r²SCAN+rVV10 run on SiMe3(NHSiMe3) adsorbed on amorphous SiO2 with 2.1 OSiMe3 and 2.1 OH per nm², molecularly adsorbed at 0.69 per nm² (remark: not checked against measurements; one small patch, and a learned potential made the glass; the surface is metastable, as it has a lower form) finished: adsorption energy, negative when adsorption is favourable = -0.76 eV
CCSD(T)-corrected RPA+rSE//r²SCAN+rVV10 run on RuO4 adsorbed on Si(111), with one H on each top Si atom, coverage 0.87 per nm², intact (remark: not checked against measurements; at best metastable, as a reacted form is lower in r2SCAN+rVV10; a bond of the surface opens) finished: adsorption energy, negative when adsorption is favourable = -2.98 eV
RPBE//rev-vdW-DF2 run on adsorbed MoO2Cl2 on Mo(110) with preadsorbed NH at 7.1 per nm², lateral cell area: 1.12 nm² (remark: the same calculation in rev-vdW-DF2 missed its lab check on clean surfaces; the layer rearranges into a higher form than its reference, and a lower one may exist; an adsorbed state may be short-lived; it may split as it lands; the layer has a lower arrangement that the search missed; the search may have missed a lower arrangement of the layer) finished: surface binding energy of the adsorbate, E_b (negative if bound) = -2.10 eV, ΔE_ads relative to the clean surface (positive = weaker adsorption) = 0.78 eV
RPBE-D3//r²SCAN+rVV10 run on RuCpEt(CO)2 adsorbed on hydroxylated α-Al2O3(0001), with 15.3 bridging OH per nm², molecularly adsorbed at 0.73 per nm² (remark: not checked against measurements) finished: adsorption energy, negative when adsorption is favourable = -0.85 eV
RPBE-D3//r²SCAN+rVV10 run on Si2H6 adsorbed on hydroxylated monoclinic HfO2(-111), with 2.3 terminal OH, 2.3 bridging OH and 2.3 H2O per nm², molecularly adsorbed at 0.76 per nm² (remark: not checked against measurements) finished: adsorption energy, negative when adsorption is favourable = -0.46 eV
r²SCAN+rVV10//rev-vdW-DF2 run on PF3 on P-precovered Ru(0001) (5.9 P/nm²), lateral cell area: 1.02 nm² (remark: the same calculation in rev-vdW-DF2 missed its lab check on clean surfaces; the surface itself rearranges; an adsorbed state may be short-lived) finished: surface binding energy of the adsorbate, E_b (negative if bound) = -1.82 eV, ΔE_ads relative to the clean surface (positive = weaker adsorption) = 0.42 eV
ωB97M-V//r²SCAN+rVV10 run on octafluorocyclobutane adsorbed on amorphous Si3N4 with 4.3 NH2 and 4.3 NH per nm², coverage 0.86 per nm², intact (remark: not checked against measurements; one small patch, and a learned potential made the glass; the surface is metastable, as it has a lower form) finished: adsorption energy, negative when adsorption is favourable = -0.57 eV